r²SCAN ΔSCF on r²SCAN+rVV10 geometries predicts that an O atom (in C7H5CoO2; bonded to C, and to 2 Hf of the surface) of reacted CoCp(CO)2 (turned into C7H7CoNO2 (with NH2 from the slab, on Hf)) on aminated monoclinic HfO2(001) (bridging NH2: 3.8 nm⁻², bridging OH: 3.8 nm⁻²) (0.95 nm⁻² coverage) (remark: not checked against measurements; the surface is metastable, as it has a lower form; other products may be lower; less sure, as electrons probably drifted into a level that the hole pulls down) has a core-level O 1s binding-energy shift (relative to O bonded to C in gaseous CoCp(CO)2) of -2.68 eV and a final-state (screening) part of the O 1s shift (relative to O bonded to C in gaseous CoCp(CO)2) of -1.30 eV.
optB88-vdW on rev-vdW-DF2 geometries predicts that an ordered monolayer of the aminosilane C14H16F17NSi (O-H* + R-SiMe2(NMe2) → O-SiMe2R* + HNMe2, R = 1H,1H,2H,2H-perfluorodecyl) on α-quartz SiO2(10-10) with 7.6 vicinal silanols per nm² (2-molecule cell, 2.55 molecules/nm²) (remark: this kind of calculation missed its lab check; such changes were mostly too negative) has a work function shift ΔΦ on coating (vacuum-level step, excluding band bending) of 0.15 eV.